At the r²SCAN on r²SCAN+rVV10 geometries level, a surface Zr atom (bonded to 6 O, and to O of the adsorbate; 1.2 Å below the adsorbate-free surface's top heavy atom) beside intact adsorbed benzaldehyde on surface-hydroxylated m-ZrO2(-111) (4.5 OH_br/nm²) (θ = 0.75 nm⁻²) (remark: a bond of the surface opens) shows a ground-state Bader charge of Zr of 2.70 e and a Bader charge on Zr in the core-hole state, including the charge of the hole of 2.74 e.

According to r²SCAN, Zr at the La position next to the O self-interstitial in hexagonal lanthanum oxide (charge -1, atom: Zr with 5 O at 1.94 to 2.24 Å, part of the defect) has a ground-state Bader charge of Zr of 2.53 e.